DFT results

Calculations on molybdenum difluoride dioxide (MoO2F2) (#42) with r2SCAN+rVV10 yield a formation energy from the elements of -2.45 eV per atom. Measurements on MoO2F2 (phase not stated) find a formation enthalpy of -1200 kJ/mol (298 K).

With HSE06+D3, we obtain for ottemannite tin sesquisulfide a formation energy from the elements of -0.52 eV per atom. In the lab, Sn2S3 (Pnma) shows a formation enthalpy of -63 kcal/mol (298 K).

Calculations on Be2LiRbF6 (#1) with r2SCAN+rVV10 yield a formation energy from the elements of -3.38 eV per atom.

Calculations on Ti2DyLiO6 (#146) with r2SCAN yield a formation energy from the elements of -3.32 eV per atom.

Calculations on In6Tl6Se11S (#12) with r2SCAN+rVV10 yield a formation energy from the elements of -0.63 eV per atom.

Calculations on CuRh2Co2B2 (#65) with PBEsol yield a formation energy from the elements of -0.17 eV per atom.

With HSE06, we obtain for InRbP2S6 (#149) a formation energy from the elements of -0.66 eV per atom.

With r2SCAN+rVV10, we obtain for Na6H2TeS (#225) a formation energy from the elements of -0.80 eV per atom.

Calculations on Li3Ni2 (I41/amd) with r2SCAN yield a formation energy from the elements of 0.33 eV per atom.

With r2SCAN, we obtain for Pt3Na4 (#123) a formation energy from the elements of 0.05 eV per atom.

Calculations on AuBeC2N3 (#59) with r2SCAN+rVV10 yield a formation energy from the elements of 0.17 eV per atom.

Calculations on YZnPS (P3m1) with r2SCAN yield a formation energy from the elements of -1.43 eV per atom.

With rev-vdW-DF2, we obtain for TiAs (P63/mmc) a formation energy from the elements of -0.97 eV per atom.

Calculations on cubic antiperovskite SnCa3O with HSE06 yield a formation energy from the elements of -1.67 eV per atom.

Calculations on Rb2P2S6 (#71) with r2SCAN+rVV10 yield a formation energy from the elements of -0.82 eV per atom.

With r2SCAN+rVV10, we obtain for rubidium hydrosulfide (RbHS) (#11) a formation energy from the elements of -0.92 eV per atom. Experimentally, RbHS (R-3m) has a formation enthalpy of -268.2 kJ/mol (298 K).

Calculations on Na3K2IO6 (#12) with r2SCAN+rVV10 yield a formation energy from the elements of -1.48 eV per atom.

With HSE06, we obtain for barium oxide (BaO) (#129) a formation energy from the elements of -2.43 eV per atom. In experiments on BaO (Fm-3m), the formation enthalpy is -553.5 kJ/mol.

Calculations on Cd3PtPd2Ra3 (#189) with r2SCAN yield a formation energy from the elements of -0.47 eV per atom.

Calculations on RbSbBF7 (#4) with r2SCAN yield a formation energy from the elements of -2.89 eV per atom.

Calculations on IBrCl (#14) with r2SCAN+rVV10 yield a formation energy from the elements of -0.14 eV per atom.

With HSE06, we obtain for TlBO3 (R-3c) a formation energy from the elements of -1.57 eV per atom.

With r2SCAN, we obtain for Ga3Cu4Nb6 (#12) a formation energy from the elements of -0.25 eV per atom.

Calculations on lithium hydroxide (LiOH) (#129) with r2SCAN+D4 yield a formation energy from the elements of -1.66 eV per atom. Measurements on it find a formation enthalpy of -484.93 kJ/mol (298.15 K).